DFT results

r2SCAN+rVV10 gives the reaction B-C + H2 → B-H + H-C of one molecule with one B-C bond in amorphous SiBCN containing 8 atomic percent hydrogen (modeled as Si₂₈B₂₄N₅₄C₈H₁₀) (at one 1.72 Å bond picked for a low transition state, with the attacked B bonded to 1 N and 2 C, and the leaving C to 4 B at angles of 87°, 109° and 119° to the bond, with the molecule beside it, before it reacts) (remark: the glass is a bond-switching model) a Bader charge on the attacked B atom of 1.93 e, a Bader effective charge of the departing C atom of -2.48 e, a Bader charge q of the attacking H from the incoming molecule of 0.02 e and a Bader charge of the transferred hydrogen of -0.03 e.
r2SCAN+rVV10 predicts that the reaction B-O + NH3 → B-NH2 + H-O of one molecule with one B-O bond in amorphous Si₃₀B₈O₇₂ (borosilicate glass, 4 B : 15 Si) (at one 1.37 Å bond picked for a low transition state, with the attacked B bonded to 3 O, and the leaving O to 1 B and 1 Si at an angle of 124° to the bond, before the molecule comes) (remark: the glass is a bond-switching model) has a Bader charge on the attacked B atom of 2.43 e and a Bader effective charge of the departing O atom of -1.62 e.
r2SCAN+rVV10 predicts that the reaction B-O + HCl → B-Cl + H-O of one molecule with one B-O bond in borophosphosilicate glass (Si₂₈B₆P₄O₇₅, B:P:Si = 3:2:14) (at one 1.36 Å bond picked as typical, with the attacked B bonded to 3 O, and the leaving O to 1 B and 1 Si at an angle of 137° to the bond, before the molecule comes) (remark: the glass is a bond-switching model) has a Bader charge on the attacked B atom of 2.44 e and a Bader effective charge of the departing O atom of -1.62 e.
r2SCAN+rVV10 predicts that the reaction B-N + HF → B-F + H-N of one molecule with one B-N bond in amorphous sp²-bonded BN (at one 1.46 Å bond picked for a low transition state, with the attacked B bonded to 3 N, and the leaving N to 3 B at angles of 95° and 139° to the bond, before the molecule comes) (remark: the glass is a bond-switching model) has a Bader charge on the attacked B atom of 2.28 e and a Bader effective charge of the departing N atom of -2.28 e.